| Formula | Symmetry | Case | Functional | Distance between Os and its closest neighboring atom at the core [angstrom] | Löwdin atomic charge of Os at the dislocation core [e] | Distance r from the core center, most stable site [angstrom] | Percentage excess in Voronoi volume at its preferred site in the pristine core [%] |
|---|---|---|---|---|---|---|---|
| W | Im-3m | Os on W's site at the 1/2⟨111⟩ 71° mixed dislocation, Burgers vector 1/2⟨111⟩, line along ⟨111⟩, glide plane (110), one defect per 8.2 Å of line | GGA-PBEsol | 2.47 | 0.24 | 1.3 | -3.1 |